Simulation summary

## amorphous InGaZnO4, O atom (bonded to 2 In, 1 Ga and 1 Zn; 3.66 Å from the defect) at interstitial H (charge -1; as H on metal; nearest metals Zn at 1.6 Å, In at 1.9 Å, Zn at 2.6 Å, Ga at 3.0 Å and In at 3.3 Å)
r²SCAN results
remark: not checked against measurements; a learned potential made the glass; usually not the lowest form at this charge; without the cell's charged background, about 0.2 eV higher per unit of positive charge; with the core hole its sign may differ
O 1s binding energy shift in the initial-state approximation, relative to the O mean in the pristine film: 0.24 eV
initial-state O 1s core-level shift (CLS) from the same atom's binding energy in the pristine structure: -0.14 eV

## beta-gallium(III) oxide in No. 12, (Si_Ga + Oᵢ) complex, ground-state configuration in each charge state
DD-r²SCAN results
remark: not checked against measurements
relaxation volume at charge +1, Fermi level at the top of the valence band: 6.6 Å³
defect relaxation volume in charge state +1 at EF = E_CBM: 13.8 Å³
strain derivative of the defect formation energy, dE_f/dε, for biaxial tension in the (001) plane, q = +1, EF at the VBM: 31 meV/%
rate of change of formation energy with axial tensile strain, stress applied along [100] only, charge +1, electron chemical potential at the valence band maximum: 3 meV/%

## OsAl in No. 221, Os_Al center
r²SCAN + dilute-defect thermodynamics with r²SCAN vibrations results
remark: not checked against measurements; uses lower magnetic states in which it wasn't relaxed
log10 ceq (per lattice site) at 400 °C, stoichiometric composition: -6.5
log₁₀ of the thermal-equilibrium defect concentration per lattice site at 400 °C for an 0.2 at.% Al excess: -10.2
log₁₀ of the thermal-equilibrium defect concentration per lattice site at 400 °C for an 0.2 at.% Os excess: -2.7

## scission of surface-bound Ir(CO)₂ into surface-bound Ir(CO) and CO on the Al/Ir termination of IrAl(110)
RPBE//rev-vdW-DF2 results
remark: this method puts whole depositions too far uphill
energy of reaction with all species adsorbed separately: 0.02 eV

## orthorhombic Pca2₁ ZrO₂, (001) film, biaxial in-plane strain of +1%
r²SCAN+rVV10 results
effective coordination of Zr atoms: 6.7
mean bond length at Zr sites: 2.153 Å
effective coordination of O atoms: 3.4
mean bond length at O sites: 2.153 Å

## hydroxylated (1̄11) surface of monoclinic HfO₂ with 2.3 terminal and 2.3 bridging OH groups per nm², Ga atom (bonded to 3 C, and to O of the surface) of intact adsorbed GaEt3, coverage 0.76 × 10¹⁴ cm⁻²
r²SCAN ΔSCF on r²SCAN+rVV10 geometries results
remark: its lab check passed, but had no case like this; its calibration, in a metal, may not carry over
Ga 2p3/2 binding energy (referenced to the vacuum level of the adsorbate-free surface, calibrated to one measured line): 1120.97 eV

## amorphous In-Ga-Zn oxide (In:Ga:Zn = 2:3:1), In atom (bonded to 6 O; 3.51 Å from the defect) at an O vacancy (charge 0; the missing O was bonded to 1 In and 2 Ga; nearest metals In at 1.4 Å, Ga at 2.0 Å, Ga at 2.5 Å, Zn at 3.5 Å and Ga at 3.5 Å)
HSE06 on r²SCAN geometries results
remark: such values missed their lab check, which had only other elements; a learned potential made the glass
C_Q (e²qQ/h) of ¹¹⁵In: 125 MHz

## the reaction Mo(CH2CHCH2)(CO)* → Mo(CO)* + CH2CHCH2* on Mo(110)
harmonic transition-state theory on r²SCAN+rVV10//rev-vdW-DF2 results
remark: the same calculation in rev-vdW-DF2 missed its lab check on barriers
200 °C forward rate constant, log10(k/s⁻¹): 5.8
300 °C forward rate constant, log10(k/s⁻¹): 7.0
400 °C forward rate constant, log10(k/s⁻¹): 7.9
log10(k_rev/s⁻¹) at 300 °C, per site at unit coverages: 9.4

## (di-sec-butylamino)silane adsorbed on α-cristobalite SiO2(101) with 4.9 single silanols per nm², adsorbed without dissociation, 0.61/nm²
HSE06-D3//r²SCAN+rVV10 results
remark: the same calculation in r2SCAN+rVV10 missed its lab check
adsorption energy, negative when adsorption is favourable: -0.80 eV

## gas-phase electron-impact dissociative ionization e + SnCl₂(OH) → SnCl₂⁺ + OH + 2e
ωB97M-V//ωB97X-D3(BJ) results
remark: not checked against measurements
Eth (thermochemical, 0 K): 11.78 eV

## Cu self-diffusion along the coincidence interface of Cu(111) with bcc Ta(110), 14:10 surface unit cells, twist angle 10.2°, in-plane strain in Ta of 3.1% and -2.7%
PBEsol results
remark: the same calculation in r2SCAN missed its lab check; an idealized interface
Cu vacancy migration energy along [1̄01]: 0.68 eV
Cu vacancy migration energy along [12̄1]: 0.68 eV
Em^SIA along [1̄01] for Cu: 0.73 eV
Em^SIA along [12̄1] for Cu: 0.73 eV

## an extra Pd atom in amorphous Ru50Ta50, relaxed from the largest voids, mean over sites
PBEsol on r²SCAN geometries results
remark: not checked against measurements; a learned potential made the glass
dissolution energy relative to bulk Pd: 0.08 eV

## fluorinated α-Al2O3(1-102), with 8.2 terminal F and 8.2 bridging F per nm², surface F atom (bonded to Al; level with the surface's top heavy atom; one of 10 alike)
r²SCAN on r²SCAN+rVV10 geometries results
remark: the surface is metastable, as it has a lower form
net Bader charge of the fluorine atom in the ground state: -0.82 e
Q_Bader of F (final state, incl. core-hole charge): 0.03 e

## a-WO₃ with 4.1 OH/nm² (W native oxide model), reaction OH* + AcOH → OAc* + H2O (AcOH = acetic acid), supercell area 1.46 nm², p_gas = 10 Pa
transition-state theory on optB88-vdW//r²SCAN+rVV10 results
remark: r2SCAN+rVV10 missed its lab check on sticking probabilities; from a constrained structure, not a true saddle; one patch of a glass that a learned potential made; with estimated vibrations
activation energy for reaction out of the adsorbed state from the Arrhenius equation at 250 °C: 1.20 eV
common logarithm of the forward reaction rate coefficient (per second, from the adsorbed state) at 250 °C: 2.5
log10 of the reaction probability per surface collision at 250 °C: -4.6

## beta-Si3N4 in P63/m, Mg on Si's site, charge 0, spin 1, about Cs symmetry, nucleus: Si with 4 N at 1.72 to 1.73 Å, 4.12 Å from the atom with the most spin, mean of 3 alike
r²SCAN on HSE06 geometries results
remark: the isotropic part lacks core polarization
²⁹Si Fermi contact term: 11.9 MHz
anisotropic ²⁹Si hyperfine constant b (A∥ = a + 2b): 0.14 MHz

## AlH3(NEtMe2) adsorbed on bare Cu(111), adsorbed without dissociation, 1.14/nm²
vdW-DF2 results
remark: the same calculation in r2SCAN+rVV10 missed its lab check; at best metastable, as a reacted form is lower in r2SCAN+rVV10
adsorption energy, negative when adsorption is favourable: -0.76 eV